Calculated properties

L12 FePt3, at the lattice parameters of VPt3 by AM05 → magnetization M 1.07 μB/atom; vs experiment: unstrained FePt3 (disordered fcc, Fm-3m): saturation moment per atom = 1 μB (disordered by cold working, low temperature)
Mn2VSbTe5, sheet, both in-plane lattice constants changed by +1% by PBEsol (remark: doubtful) → work function 4.95 eV
ZrTi3Si4 (Pmm2) by LDA → density of states within about 0.2 eV of the Fermi energy 0.458 states/eV per atom
Y3Sc2GaN6 (P3m1), -0.8% biaxial strain parallel to (11-20) by PBEsol → calculated VBM–CBM gap 0.20 eV